open-framework Si (Si24) in Cmcm by r2SCAN => ρ 2.15 g/cm3, energy above the lowest-energy combination of other phases 110 meV atom⁻¹, energy of cohesion 4.56 eV atom⁻¹ [observed: density 2.163 g/cm³ (Si24); Si (Fd-3m): cohesive energy 4.63 eV per atom (experimental)]
sodium calcium manganese hydride NaCaMnH6 in F-43m by r2SCAN+rVV10 => V/N 9.9 Å^3/atom
Zr2Be2Pb intermetallic in P4/mbm by r2SCAN => ρ 7.94 g/cm3, energy above the lowest-energy combination of other phases 102 meV atom⁻¹, energy of cohesion 4.61 eV atom⁻¹, DOS at the Fermi level 0.51 per eV per atom
calcium platinum arsenide CaPt5As in P4/mmm, (001) surface by RPA, on RPBE's structures => hydrogen adsorption energy in the random phase approximation -0.45 eV, E_ads^RPA(CO) -1.22 eV, RPA relative adsorption energy E_ad(H) − E_ad(CO) 0.77 eV